First-principles data

copper mercury aluminum telluride (CuHg2AlTe4) in Pmn2_1, #31, -3% uniaxial strain along [100]
functional: HSE06 hybrid DFT
computed smallest direct gap: 0.859 eV
median energy of the optical transitions: 4.210 eV

Y-Co compound YCo in P6_3/mmc, #194, on the lattice of YRu
functional: rev-vdW-DF2+SOC
net magnetic moment: 0.30 μB per atom
measured: YCo (amorphous): saturation moment per atom = 0.3 μB (film, 4.2 K)

W-Mo-Ni compound W2Mo2Ni in P1, #1, -0.75% biaxial strain in the (001) plane
functional: r2SCAN meta-GGA
longest distance from W to its first shell of neighbours: 3.180 Å
strain normal to the (001) plane: 1.026 %

Au2AlBO4 in I-4, #82, on the lattice of Ag2AlBO4
functional: vdW-DF2
density of states within about 0.2 eV of the Fermi level: 0.517 states/eV per atom

Rh-Fe compound Rh8Fe in I4/mmm, #139
functional: SevenNet-l3i5 (machine-learned potential)
shear modulus (Hill average): 97.66 GPa
Young's modulus (Hill average): 259.9 GPa
elastic constant C11: 412.1 GPa
elastic constant C12: 127.2 GPa
elastic constant C13: 224.1 GPa
elastic constant C33: 330.7 GPa

BAl3SbAs3 in P3m1
functional: PET-OMat-S (machine-learned potential)
remark: without LO-TO splitting
highest zone-center phonon frequency: 582 cm⁻¹

Ga2SSe2 in Cc, #9
functional: DFT (PBEsol)
formation energy: -0.60 eV per atom

ScGe2InTe5 in P3m1, #156, on the lattice of ScGe2BiTe5
functional: HSE06 hybrid DFT
computed band gap: 0.42 eV